DFT results

| formula | symmetry | functional | remark | maximum zone-center phonon frequency (no LO-TO splitting) [cm-1] |
|---|---|---|---|---|
| Hf<sub>3</sub>Zr<sub>2</sub>SSe<sub>9</sub> | Cm, monoclinic | rVV10 | without LO-TO splitting | 280 |